Computed values

Within a collision-limit estimate on PBE0-D3(BJ), the gas-phase reaction InF3(NMe3) → InF3 + NMe3 (remark: not checked against measurements) is found to have a common logarithm of an upper bound on the high-pressure-limit rate constant in s⁻¹ at 200 °C of 0.8, a common logarithm of an upper bound on the high-pressure-limit rate constant in s⁻¹ at 300 °C of 3.9 and a common logarithm of an upper bound on the high-pressure-limit rate constant in s⁻¹ at 400 °C of 6.0.
rutile-phase TiO2 ((110) film strained 25% of the way to the lattice of RuO2, space group Cmm2) was studied in PBEsol (remark: not checked against measurements; its symmetry isn't settled), where its energy cost of straining the stress-free cell equals 6.5 meV per formula unit, its average biaxial stress (+ tensile, − compressive) equals 1.5 GPa, its in-plane strain ε_a imposed through the basal lattice constant (tensile > 0) equals -0.69 % and its in-plane strain ε_c imposed through lattice constant c (tensile > 0) equals 1.31 %.
Within ωB97M-V//ωB97X-D3(BJ), gaseous VBr2 (name: vanadium dibromide) is found to have a weight of V-centered 3d orbitals in the vertical-ionization hole orbital of 64 %, a weight of V-centered 4s orbitals in the vertical-ionization hole orbital of 24 %, a weight of Br-centered 4p orbitals in the vertical-ionization hole orbital of 10 % and a √⟨r²⟩ of the orbital emptied upon vertical ionization of 1.4 Å.
TaHCp2(NH) adsorbed on N-terminated ε-TaN(10-11) was studied in rev-vdW-DF2 (remark: this method missed its lab check), where its formation energy relative to Ta(s), CH4(g), NH3(g) and H2(g) equals 6.77 eV.
Within r²SCAN+rVV10, the reaction O(surface) + F2(g) → 2 F(surface) + 1/2 O2(g) on originally adsorbate-free amorphous InGaZnO4 following oxygen-to-fluorine exchange (1.7 O removed per nm², 2 F added per O removed) (in-plane supercell area: 1.16 nm2) (remark: not checked against measurements; one patch of a glass that a learned potential made) is found to have a mean ΔE_rxn from zero up to this coverage of -5.27 eV.
the reaction Ti(C6H6)2(g) + 3 [Al(CH3)2Cl]2(g) + 9/2 H2(g) → Al3Ti(s) + 3 Al(CH3)Cl2(g) + 2 C6H6(g) + 9 CH4(g) was studied in CCSD(T) with measured sublimation enthalpies and rev-vdW-DF2's formation energy of the solid, where its enthalpy change of the reaction at 298 K equals -2.18 eV.
Within r²SCAN + Landauer transport, the asymmetric 24.7° tilt grain boundary about [110], (-6 6 5)/(-7 7 1) in CsCl-type NiAl (remark: this method missed its lab check on pure metals' clean boundaries; a lower structure may exist; a form of nearly equal energy has another resistance) is found to have an AR of 0.771 fΩ m², an average electron reflection coefficient, incident from the (-6 6 5) grain of 45.8 %, an average electron reflection coefficient, incident from the (-7 7 1) grain of 43.8 % and an area-normalised Landauer conductance, G/A of 0.5809 ×10¹⁵ S/m².
Within scalar-relativistic MP2, an isolated system of one neutral oxygen atom and one neutral xenon atom (energies in the center-of-mass system, collision at zero impact parameter, lowest state found) (remark: not checked against measurements) is found to have a distance of closest approach r_0 at E = 1000 eV of 0.4764 Å and a distance of closest approach r_0 at E = 3000 eV of 0.3094 Å.
Within optB88-vdW//r²SCAN+rVV10, the reaction O-H* + Ru(PhEt)(Et-chd) → O-Ru(PhEt)(Et-chd·H)* (Ru(PhEt)(Et-chd) = (1-ethyl-1,4-cyclohexadiene)(ethylbenzene)ruthenium) at a full inhibitor layer of bis(dimethylamino)dimethylsilane (bound by SiMe2(NMe2)2 + H* → SiC4H12N* + C2H7N; 0.7 per nm²) on methylated amorphous SiO2 (a model of SiOCH), with 2.8 Si-CH3 and 1.4 OH per nm² (1.45 nm² cell) (remark: not checked against measurements; one patch of a glass that a learned potential made; the slab may have a lower form) is found to have a TS energy relative to separated reactants of 0.75 eV, an activation barrier relative to the adsorbed state of 1.73 eV, a ΔE_TS = E_TS(with inhibitor) − E_TS(without inhibitor), best site on each surface of 0.58 eV and a reaction energy with the products still adsorbed, referenced to the separated reactants of -0.48 eV.
the CH2NH adsorbate on the Co/Si-terminated CoSi(100) facet was studied in optB88-vdW//rev-vdW-DF2 (remark: the same calculation in rev-vdW-DF2 missed its lab check on binding energies), where its ΔG of adsorption at 200 °C and a pressure of 10 Pa, harmonic adsorbate model equals -0.54 eV, its ΔG of adsorption at 300 °C and a pressure of 10 Pa, harmonic adsorbate model equals -0.27 eV and its ΔG of adsorption at 400 °C and a pressure of 10 Pa, harmonic adsorbate model equals 0.00 eV.
O-doped Rh(111) (one substitutional dopant, site 2.2 Å below the surface) (O displaced from the lattice site after relaxation) was studied in r²SCAN+rVV10 on rescaled rev-vdW-DF2 geometries (remark: the same calculation in rev-vdW-DF2 missed its lab check on pure metals; the slab may have a lower magnetic state), where its O-for-Rh substitutional energy with μ(O) = E(H2O, gas) − E(H2, gas) and μ(Rh) = E(solid Rh) per atom equals 3.42 eV and its E_seg (vs. equivalent site 4.3 Å deep, negative when this site is preferred) equals -0.31 eV.
An In atom (bonded to 5 O; to 6 O without the defect; 2.59 Å from the defect) at an O vacancy (charge 0; the missing O was bonded to 3 In and 1 Ga; nearest metals Ga at 1.7 Å, In at 2.2 Å, In at 2.5 Å, In at 2.6 Å and Zn at 3.1 Å) in amorphous In-Ga-Zn oxide (In:Ga:Zn = 1:3:2) was studied in r2SCAN (remark: such values missed their lab check, which had only other elements; a learned potential made the glass; the sign means little, as η is near 1), where its QCC C_Q for In-115 equals -73 MHz and its EFG asymmetry parameter η equals 0.97.
a WS2/MoS2/WS2 trilayer with AbA BaB AbA stacking (stacking sequence read from the bottom up, capital letters denote anions, lattice-matched by strain) was studied in r²SCAN+rVV10 (remark: not checked against measurements), where its in-plane lattice constant equals 3.173 Å, its biaxial strain Δa/a_0 of the WS2 sheet equals -0.02 %, its biaxial strain Δa/a_0 of the MoS2 sheet equals 0.05 %, its interlayer binding energy per interface equals 22.35 meV Å⁻², its electrostatic potential offset between vacuum plateaus (top minus bottom) equals 0.0 mV and its vertical electric polarisation P_2D (upwards taken as positive) equals 0.000 pC/m.
Within PBEsol, the Σ33 (225)[1-10] symmetric tilt grain boundary in fcc Al (remark: the same calculation in r2SCAN missed its lab check; a lower structure may exist; may depend on the cell's size) is found to have an excess energy of the grain boundary per unit area of 0.362 J m⁻².
Within B2GP-PLYP-D3(BJ)//ωB97X-D3(BJ), the electron-attachment-induced fragmentation of vapor-phase SiF(OH) into Si(OH)⁻ and neutral F (remark: not checked against measurements) is found to have a thermodynamic threshold energy at 0 K of 6.13 eV.
Within r²SCAN+rVV10, wurtzite GaN with 4.17% Mg and 4.17% Zr on the cation sublattice (fully relaxed, one Ga44Mg2Zr2N48 SQS, uniform switching through the layered hexagonal (P6_3/mmc) structure) is found to have a volume per cation site (TS) of 22.51 Å^3, a c/a ratio at the saddle point of 1.406 and a theoretical VBM–CBM gap (at the transition state) of 1.86 eV.
Within r²SCAN on HSE06 geometries, As on N's site in β-Si3N4 [P63/m] (charge +1, spin 1/2, on the N site with 3 Si at a mean 1.73 Å, about C3h symmetry) (remark: this charge is never the stable one) is found to have a spin population summed over all As atoms of 0.60 electrons, a spin population summed over all N atoms of 0.36 electrons and a spin population summed over all Si atoms of 0.04 electrons.
Within binary-encounter-Bethe (BEB) theory on Hartree-Fock orbitals with an ωB97M-V threshold, gaseous CoCl2(PH3) (name: dichloro(phosphine)cobalt) (remark: not checked against measurements; Hartree-Fock's electronic state may differ from DFT's) is found to have a σ_ion (total, electron impact, 10 eV) of 0.0260 Å², a σ_ion (total, electron impact, 12 eV) of 0.305 Å², a σ_ion (total, electron impact, 15 eV) of 2.01 Å², a σ_ion (total, electron impact, 20 eV) of 5.08 Å², a σ_ion (total, electron impact, 30 eV) of 9.21 Å² and a σ_ion (total, electron impact, 50 eV) of 12.6 Å².
the gas-phase dissociative electron attachment e⁻ + SiMeF2 → SiF2 + CH3⁻ was studied in B2GP-PLYP-D3(BJ)//ωB97X-D3(BJ) (remark: not checked against measurements), where its thermodynamic threshold energy at 0 K equals 1.84 eV.
Si–Si bond breaking by F⁻ attack on Si(OH)3-SiH3 in water (cluster model for Si) (1 M etchant, 2 more waters treated explicitly, associative channel) was studied in r²SCAN-D4/SMD//B3LYP-D4 (remark: this method missed its lab check), where its ΔG_PC relative to isolated reactants (T = 25 °C) equals -93.2 kJ/mol.
V on Ge's site in diamond-cubic Ge [Fd-3m] (charge -1, 2 unpaired electrons, no free-carrier scattering, 1e20 defects/cm³) was studied in r²SCAN + T-matrix and Boltzmann transport (remark: this method missed its lab check on dopants that give free carriers; leaves out scattering by the defect's spin or reorientation), where its thermal conductivity (lattice part, 200 K) equals 54.6 W/mK, its thermal conductivity (lattice part, 400 K) equals 30.4 W/mK and its thermal conductivity (lattice part, 600 K) equals 21.2 W/mK.
the gas-phase reaction SbH2(OiPr) → SbH2(OH) + propene was studied in PBE0-D3(BJ) (remark: not checked against measurements), where its 298 K reaction enthalpy equals 73.2 kJ/mol and its ΔS of reaction at T = 298 K and p = 1 bar equals 169 J/(mol K).
An O atom (bonded to 1 In, 1 Ga and 1 Zn; 3.68 Å from the defect) at an O vacancy (charge +2; the missing O was bonded to 2 In and 2 Zn; nearest metals Zn at 2.3 Å, In at 2.5 Å, Zn at 2.6 Å, In at 3.1 Å and In at 3.3 Å) in amorphous In-Ga-Zn oxide (In:Ga:Zn = 4:2:3) was studied in HSE06 on r²SCAN geometries (remark: such values missed their lab check; a learned potential made the glass), where its ¹⁷O C_Q equals 5.13 MHz.
The reaction O-[C4H12NSi]* + HfCp(NMe2)3 → O-Hf(C5H5)(NMe2)2* + [C4H12NSi]NMe2 (HfCp(NMe2)3 = (cyclopentadienyl)tris(dimethylamido)hafnium) at a full inhibitor layer of bis(dimethylamino)dimethylsilane (bound by SiMe2(NMe2)2 + H* → SiC4H12N* + C2H7N; 1.7 per nm²), less one molecule per cell, on amorphous HfO2 with 6.7 OH per nm² (1.19 nm² cell, gas at 10 Pa) was studied in transition-state theory on HSE06-D3(BJ)//r²SCAN+rVV10 (remark: not checked against measurements; from a constrained structure, not a true saddle; one patch of a glass that a learned potential made; with estimated vibrations), where its log k (base 10, k in s⁻¹) for the surface reaction from the adsorbed state at 250 °C equals -13.4.
a free-standing (010) film of 4 cation layers cut from brookite (Pbca) TiO2 (indexed on a 9.2 × 5.4 × 5.1 Å cell, bare) was studied in r²SCAN+rVV10 (remark: not checked against measurements), where its mean nearest-neighbor cation–anion distance in cation layer 1 from the surface (two-face average) equals 1.872 Å and its mean nearest-neighbor cation–anion distance in cation layer 2 from the surface (two-face average) equals 1.929 Å.
One Ar atom in hydrogenated amorphous silicon carbonitride (SiCN:H) with 39% H (modelled as Si36N22C28H54) was studied in transition-state theory on PBE0-D3(BJ) on r²SCAN+rVV10 geometries (remark: not checked against measurements; the glass is a bond-switching model; uncertain by an order of magnitude or more; a real film may be far more permeable; in some cells the top is approximate, as no saddle converged), where its log10 permeability in mol/(m s Pa) at 25 °C (dilute-gas limit, median of 5 cells) equals -24.1, its log10 permeability in mol/(m s Pa) at 200 °C (dilute-gas limit, median of 5 cells) equals -20.4 and its log10 permeability in mol/(m s Pa) at 400 °C (dilute-gas limit, median of 5 cells) equals -18.5.
The reaction Mo(NtBu)2(NMe2)2 → Mo(NtBu)2(NMe2)* + NMe2* (Mo(NtBu)2(NMe2)2 = bis(tert-butylimido)bis(dimethylamido)molybdenum) at a full inhibitor layer of acetic acid (bound by AcOH → C2H3O2* + ½ H2; 5.6 per nm²), less one molecule per cell, on pristine TiN(100) (1.78 nm² surface unit cell, gas-phase pressure of 10 Pa) was studied in transition-state theory on rev-vdW-DF2//r²SCAN+rVV10 (remark: not checked against measurements; a structure isn't fully relaxed; from a constrained structure, not a true saddle; the product can fall back, so it assumes a further step that takes 1 s; with estimated vibrations), where its log₁₀ of the net reaction rate per surface site (s⁻¹) at 150 °C, side reactions ignored equals -23.8, its log₁₀ of the net reaction rate per surface site (s⁻¹) at 250 °C, side reactions ignored equals -22.9 and its log₁₀ of the net reaction rate per surface site (s⁻¹) at 350 °C, side reactions ignored equals -22.3.
Within r²SCAN-D4//ωB97X-D3(BJ), the gas-phase ion-pair formation e⁻ + TaCl4(OSiMe3) → TaCl4⁻ + OSiMe3⁺ (rearranged) + e⁻ (remark: not checked against measurements; a ground state's spin is unsure) is found to have a thermodynamic threshold energy at 0 K of 9.30 eV.
Within HSE06 (partly with r²SCAN force constants) + T-matrix and Boltzmann transport, germanium at the arsenic position (Ge_As) in InAs (indium monoarsenide) (charge state -1, free-carrier scattering neglected, defect concentration 1 × 10²⁰ cm⁻³) (remark: the same calculation in r2SCAN missed its lab check on dopants that give free carriers; the defect's scattering is probably a little low; the change in the bonds probably reaches beyond the atoms calculated) is found to have a mean inverse phonon lifetime at 0.5 THz from defect-induced force-constant changes alone of 0.0064 ns⁻¹, a mean inverse phonon lifetime at 1 THz from defect-induced force-constant changes alone of 0.23 ns⁻¹, a mean inverse phonon lifetime at 1.5 THz from defect-induced force-constant changes alone of 10 ns⁻¹ and a mean inverse phonon lifetime at 2 THz from defect-induced force-constant changes alone of 9.6 ns⁻¹.
Within RPBE//rev-vdW-DF2, RuO(CH2CHCH2)* dissociation into RuO* and CH2CHCH2* on Ru(0001) is found to have an activation barrier relative to the adsorbed reactant of 0.82 eV.
Sc_Si at a triple Shockley stacking fault (3SSF) of type (5,3) on (0001) in SiC (carborundum) [P6_3mc] (4H, Zhdanov sequence running toward the Si face, q = -1, with respect to the same defect at the bulk cubic site on the polar fault's low-energy side) was studied in PBEsol on rescaled r²SCAN geometries (VASP) (remark: not checked against measurements; uncertain by about 0.01 eV from the potential step across the fault), where its relative defect energy ΔE at a cubic (k) site 0.9 Å from the fault mid-plane towards the anion-polar face equals 0.290 eV, its site energy at 1.6 Å from the fault center toward the cation face (hexagonal stacking) equals 0.293 eV and its site energy ΔE in a cubic stacking environment, 4.1 Å from the centre of the planar defect towards the cation-terminated face equals 0.086 eV.
Within rev-vdW-DF2, adsorbed CH3 on the silicon-terminated (210) surface of TiSi (indexed with b < c < a) (remark: this method missed its lab check on binding energies) is found to have a ΔG of adsorption at 200 °C and a pressure of 10 Pa, harmonic adsorbate model of -0.78 eV, a ΔG of adsorption at 300 °C and a pressure of 10 Pa, harmonic adsorbate model of -0.53 eV and a ΔG of adsorption at 400 °C and a pressure of 10 Pa, harmonic adsorbate model of -0.28 eV.